Simulation summary

* Si(001)-(2×1) slab with the remaining surface sites passivated by hydrogen, band of the bend of CH bonded to C and Si (the 3rd highest in wavenumber of 3 such; one mode per cell) at the reacting site after the step C2H2(g) → C2H2* (at the two atoms of one dimer (bare Si and bare Si)), lateral cell size 2.4 nm²: PBEsol (remark: not checked against measurements; the product may have lower forms) infrared band strength per cell for out-of-plane polarisation 0.2 km/mol
* α-cristobalite SiO$_2$(101) surface with 4.9 single silanol groups per nm², band of the bend of OH bonded to Si (the 3rd highest in wavenumber of 3 such; one mode per cell) at the reacting site after the step O-H* + SiMe2(NMe2)2 → O-SiMe(NMe2)2* + CH4, lateral cell size 1.6 nm²: r²SCAN+rVV10 (remark: not checked against measurements; the product may have lower forms; less sure, as it couples to atoms that were held) infrared band strength per cell for out-of-plane polarisation 32 km/mol